Calculated properties

Formula, Symmetry, Functional, Result
NaLi3Sr2S4, P3m1, AFQMC on cohesion (against r²SCAN+rVV10), correction by AFQMC to the cohesive energy -0.10 eV per atom
MnFe3B2, Pmmn, r2SCAN, shear modulus 132 GPa; Young's modulus 327 GPa
cubic barium chloride, -, r²SCAN+rVV10, net magnetic moment 0.00 μB per atom
NaV3O6, P63/m, r2SCAN, shear modulus 87 GPa; Young's modulus 223 GPa
Fe3NS2, Cmc21, r2SCAN, calculated least direct gap 0.07 eV
VCr2CoAs3, P21/m, r²SCAN+rVV10, net magnetic moment 0.00 μB per atom
sodium antimonate, Ima2, r2SCAN, net magnetic moment 0.00 μB per atom
Mn3SiSe5, P21/c, r²SCAN+rVV10, calculated least direct gap 0.90 eV